Calculated properties

Task: estimate the DFT (r2SCAN) result for an O atom (bonded to 2 In and 1 Zn; 3.58 Å from the defect) at an O vacancy holding one H (charge +1; as H on metal; the missing O was bonded to 2 In and 2 Zn; nearest metals In at 2.0 Å, Zn at 2.2 Å, In at 2.2 Å, Zn at 2.3 Å and Ga at 3.4 Å) in low-density a-InGaZnO4 model with ρ = 5.24 g·cm⁻³ (remark: not checked against measurements; a learned potential made the glass; without the cell's charged background, about 0.2 eV higher per unit of positive charge; with the core hole its sign may differ).
Answer: ΔEB(O 1s, initial state) with respect to the pristine-film O average -0.77 eV and defect-induced initial-state shift in the O 1s binding energy of the same atom -0.03 eV

Q: What does DFT (r2SCAN) give for an O atom (bonded to 2 In and 1 Ga; 2.89 Å from the defect) at an O vacancy holding one H (charge +1; as H on metal; the missing O was bonded to 1 In, 1 Ga and 1 Zn; nearest metals Ga at 1.7 Å, Zn at 1.9 Å, In at 2.9 Å, Zn at 3.5 Å and Ga at 3.5 Å) in a-InGaZnO (In:Ga:Zn = 1:2:1) (remark: not checked against measurements; a learned potential made the glass; includes a lasting rearrangement of the glass; without the cell's charged background, about 0.2 eV higher per unit of positive charge; with the core hole its sign may differ)?
A: The ΔEB(O 1s, initial state) with respect to the pristine-film O average is 0.06 eV and the defect-induced initial-state shift in the O 1s binding energy of the same atom is 0.14 eV.

Q: What does DFT (r2SCAN) give for an O atom (bonded to 2 In and 2 Ga; to 3 In and 1 Ga without the defect; 2.39 Å from the defect) at interstitial H (charge -1; as H on metal; nearest metals In at 1.7 Å, Ga at 2.3 Å, In at 3.0 Å, Ga at 3.2 Å and Ga at 3.2 Å) in amorphous In-Ga-O with In:Ga = 3:1 (remark: not checked against measurements; a learned potential made the glass; the structure isn't a minimum in HSE06; usually not the lowest form at this charge; includes a lasting rearrangement of the glass; without the cell's charged background, about 0.2 eV higher per unit of positive charge; with the core hole its sign may differ)?
A: The ΔEB(O 1s, initial state) with respect to the pristine-film O average is 0.09 eV and the defect-induced initial-state shift in the O 1s binding energy of the same atom is -0.09 eV.

Task: estimate the DFT (r2SCAN) result for an O atom (bonded to 3 Ga; 3.14 Å from the defect) at an O vacancy holding one H (charge -1; as H on metal; the missing O was bonded to 3 Ga; nearest metals Ga at 2.1 Å, Ga at 2.2 Å, Ga at 2.3 Å, Ga at 3.1 Å and Ga at 3.7 Å) in amorphous In-Ga oxide (In:Ga = 1:5) (remark: not checked against measurements; a learned potential made the glass; metals trap two of the electrons, and in HSE06 such forms are almost never as stable as charge +1; includes a lasting rearrangement of the glass; without the cell's charged background, about 0.2 eV higher per unit of positive charge; with the core hole its sign may differ).
Answer: ΔEB(O 1s, initial state) with respect to the pristine-film O average -0.14 eV and defect-induced initial-state shift in the O 1s binding energy of the same atom -0.13 eV

Q: What does DFT (r2SCAN) give for an O atom (bonded to 1 In, 1 Ga and 1 Zn; 3.34 Å from the defect) at interstitial H (charge +1; as a hydroxyl; nearest metals Ga at 2.3 Å, Zn at 2.4 Å, Ga at 3.3 Å, Zn at 3.3 Å and Zn at 3.4 Å) in a-InGaZnO (In:Ga:Zn = 1:3:2) (remark: not checked against measurements; a learned potential made the glass; without the cell's charged background, about 0.2 eV higher per unit of positive charge; with the core hole its sign may differ)?
A: The ΔEB(O 1s, initial state) with respect to the pristine-film O average is -0.16 eV and the defect-induced initial-state shift in the O 1s binding energy of the same atom is 0.00 eV.

Task: estimate the DFT (r2SCAN) result for an O atom (bonded to 4 Zn; 3.89 Å from the defect) at an O vacancy holding one H (charge -1; as H on metal; the missing O was bonded to 4 Zn; nearest metals Zn at 1.8 Å, Zn at 1.8 Å, Zn at 2.2 Å, Zn at 2.7 Å and Zn at 3.3 Å) in amorphous Ga-Zn oxide (Ga:Zn = 1:5) (remark: not checked against measurements; a learned potential made the glass; metals trap two of the electrons, and in HSE06 such forms are almost never as stable as charge +1; without the cell's charged background, about 0.2 eV higher per unit of positive charge; with the core hole its sign may differ).
Answer: ΔEB(O 1s, initial state) with respect to the pristine-film O average 0.07 eV and defect-induced initial-state shift in the O 1s binding energy of the same atom -0.08 eV

Task: estimate the DFT (r2SCAN) result for an O atom (bonded to 2 In and 1 Zn; 2.89 Å from the defect) at an O vacancy (charge 0; the missing O was bonded to 3 In; nearest metals In at 1.5 Å, In at 1.9 Å, In at 2.6 Å, In at 3.0 Å and In at 3.5 Å) in a-InGaZnO (In:Ga:Zn = 10:1:1) (remark: not checked against measurements; a learned potential made the glass; with the core hole its sign may differ).
Answer: ΔEB(O 1s, initial state) with respect to the pristine-film O average -0.19 eV and defect-induced initial-state shift in the O 1s binding energy of the same atom 0.23 eV

Task: estimate the DFT (r2SCAN) result for an O atom (bonded to 2 In and 2 Zn; 2.80 Å from the defect) at an O vacancy (charge +2; the missing O was bonded to 1 In, 1 Ga and 2 Zn; nearest metals Zn at 2.4 Å, Zn at 2.4 Å, Ga at 2.6 Å, Zn at 3.3 Å and Ga at 3.4 Å) in amorphous In-Ga-Zn oxide (In:Ga:Zn = 1:1:2) (remark: not checked against measurements; a learned potential made the glass; includes a lasting rearrangement of the glass; without the cell's charged background, about 0.2 eV higher per unit of positive charge; with the core hole its sign may differ).
Answer: ΔEB(O 1s, initial state) with respect to the pristine-film O average 0.31 eV and defect-induced initial-state shift in the O 1s binding energy of the same atom -0.19 eV

Task: estimate the DFT (r2SCAN) result for an O atom (neighbours Ga at 1.90 Å (which has 4 O), Zn at 2.02 Å (5 O), Zn at 2.07 Å (4 O), Zn at 2.10 Å (5 O); 3.96 Å from the defect) at an O vacancy (charge 0; the missing O was bonded to 1 In, 1 Ga and 1 Zn; nearest metals Ga at 1.4 Å, Zn at 1.5 Å, In at 2.8 Å, Ga at 3.3 Å and Zn at 3.5 Å) in a-InGaZnO (In:Ga:Zn = 1:1:4) (remark: not checked against measurements; a learned potential made the glass; with the core hole its sign may differ).
Answer: ΔEB(O 1s, initial state) with respect to the pristine-film O average -0.06 eV and defect-induced initial-state shift in the O 1s binding energy of the same atom -0.48 eV

Q: What does DFT (r2SCAN) give for an O atom (bonded to 2 In and 2 Zn; 3.91 Å from the defect) at interstitial H (charge +1; as a hydroxyl; nearest metals Zn at 2.4 Å, Zn at 2.5 Å, Zn at 2.6 Å, In at 2.7 Å and Zn at 2.8 Å) in amorphous In-Zn-O with In:Zn = 1:3 (remark: not checked against measurements; a learned potential made the glass; includes a lasting rearrangement of the glass; without the cell's charged background, about 0.2 eV higher per unit of positive charge; with the core hole its sign may differ)?
A: The ΔEB(O 1s, initial state) with respect to the pristine-film O average is 0.45 eV and the defect-induced initial-state shift in the O 1s binding energy of the same atom is 0.06 eV.

Q: What does DFT (r2SCAN) give for an O atom (bonded to 1 In and 3 Zn; 4.00 Å from the defect) at interstitial H (charge -1; as a hydroxyl; nearest metals Zn at 2.3 Å, Zn at 2.6 Å, Zn at 2.6 Å, Zn at 2.6 Å and Zn at 2.7 Å) in amorphous In-Zn-O with In:Zn = 1:2 (remark: not checked against measurements; a learned potential made the glass; it may ionize in a larger cell; metals trap two of the electrons, and in HSE06 such forms are almost never as stable as charge +1; without the cell's charged background, about 0.2 eV higher per unit of positive charge; with the core hole its sign may differ)?
A: The ΔEB(O 1s, initial state) with respect to the pristine-film O average is 0.03 eV and the defect-induced initial-state shift in the O 1s binding energy of the same atom is -0.07 eV.

Task: estimate the DFT (r2SCAN) result for an O atom (bonded to 3 In; 2.89 Å from the defect) at interstitial H (charge -1; as a hydroxyl; nearest metals Ga at 2.5 Å, In at 2.6 Å, Ga at 2.8 Å, In at 3.2 Å and In at 3.3 Å) in amorphous In-Ga oxide (In:Ga = 1:1) (remark: not checked against measurements; a learned potential made the glass; metals trap two of the electrons, and in HSE06 such forms are almost never as stable as charge +1; without the cell's charged background, about 0.2 eV higher per unit of positive charge; with the core hole its sign may differ).
Answer: ΔEB(O 1s, initial state) with respect to the pristine-film O average -0.67 eV and defect-induced initial-state shift in the O 1s binding energy of the same atom -0.05 eV